We ran HSE06 on a (110) slab of CuBiSF$_{2}$ [Cmcm] (14.7 Å film) and found that its computed smallest direct gap is 3.461 eV.
When double perovskite Ba2CdO6W [No. 225] is calculated with r²SCAN, the unit-cell parameter a is 8.363 Å.
We ran SevenNet-0 (machine-learned potential) on LiCu$_{2}$TaSe$_{3}$S [Cm] and found that its compression modulus is 19 GPa.
We ran vdW-DF2 on a neutral Cu interstitial in Sn2Si5CGe6 [P1] (28-atom cell) and found that its computed maximum bandgap in the neighbourhood of the Fermi energy is 0.399 eV and its computed gap between the highest occupied and lowest unoccupied levels is 0.000 eV.